DFT results

formula & space group & case & method & remark & result \\
\hline
single O atom inserted into amorphous W64B20N16 & - & in one cell, at the most stable site, with nearby atoms W 2.17, W 2.19, W 2.19, W 2.21, N 2.46 Å away & r2SCAN meta-GGA & a learned potential made the glass & partial charge on oxygen from Bader analysis -1.20 e; approximate partial atomic volume of oxygen 4.6 Å3; maximum host-atom displacement (W atom) 1.08 Å \\
reaction Ir(MeCp)(chd)* → Ir(MeCp)* + chd* on Ir(111) precovered with 5.6 CO per nm² & - & 1.61 nm² cell, chd: 1,3-cyclohexadiene & optB88-vdW//rev-vdW-DF2 & the same calculation in rev-vdW-DF2 missed its lab check on clean surfaces' barriers; the clean surface's value is doubtful; DFT didn't follow the whole path; it binds differently on the clean surface & difference in gas-referenced transition-state energy between the covered and clean surfaces (covered − clean) -0.60 eV \\
monoclinic HfO2 & P21/c & N on O's site next to Ta on Hf's site, on the O site with 4 Hf neighbours at a mean 2.20 Å, net spin 0 μB at charge 0 and 1 μB at charge -1 & DD-r2SCAN & such barriers missed their lab check, and real ones can be far lower & Marcus barrier for electron capture in charge state 0 0.01 eV \\
breaking of the Al-N bond in a cluster model of AlN, Al(OH)2(H2O)-NH2, on reaction with HCl in the aqueous phase & - & 3 further explicit waters, etchant at 1 mol/L, its parts already together, a path on which the metal first binds the new group & ωB97M-V/C-PCM//B3LYP-D4 & this method missed its lab check; includes the metal's uptake of water; the metal may hold too few waters & ΔG_RC relative to isolated reactants (T = 25 °C) -32.3 kJ/mol; free energy of TS1 (Al–Cl formation with H transfer) relative to the isolated reactants at 25 °C -13.8 kJ/mol; G_rel of the intermediate after coordination of a new non-water ligand to the metal and before bond cleavage (25 °C, reference: separated reactants) -28.4 kJ/mol; ΔG of TS2 vs. separated reactants (Al–N cleavage, 25 °C) 7.2 kJ/mol; free energy of the product complex with respect to the isolated reactants at 25 °C -47.2 kJ/mol \\
one V atom on free-standing monolayer 1T-SnS2 with one S vacancy in the upper face & - & - & HSE06+rVV10 on r2SCAN+rVV10 geometries & not checked against measurements; assumes that the spin changes freely; a lower state that displaces an atom of the sheet isn't counted & penetration barrier through the sheet from the most stable site 1.93 eV \\
I-doped cubic ZnS (F-43m) with 1.56% of the S sites substituted (4.0×10²⁰ cm⁻³) & - & periodic array of neutral dopants, at the undoped r2SCAN lattice, no spin-orbit coupling & LAK on r2SCAN geometries & the same calculation in HSE06 missed its lab check & computed Δ(E_C − E_V) on doping for the host-like band edges -0.001 eV \\
Si(100)-2×1 with the dangling bond of every dimer atom saturated by one F & - & etch step (*Si)2SnF2 → the surface without it + SnF2(g) (SnF2 leaving; once the site has reacted with 1 F2; Sn in place of the reacting Si atom), 1.18 nm² cell & RPBE//r2SCAN+rVV10 & r2SCAN+rVV10 missed its lab check on barriers; a higher saddle may lie on the way; the saddle covers only a later part of the step; the saddle may be that of another motion & reaction barrier 0.51 eV; overall activation energy (maximum energy rise from any state to any later state, desorption included) 0.62 eV \\
diamond(111):H at full coverage (one H per topmost C atom) & - & ordered monolayer of the alkene C14H28 (C-H* + R-CH=CH2 → C-CH2CH2R*, R = dodecyl) & BEEF-vdW on rev-vdW-DF2 geometries & this kind of calculation missed its lab check & most favourable monolayer density in terms of energy per molecule (of 3.65, 4.56 and 5.21) 5.21 molecules/nm² \\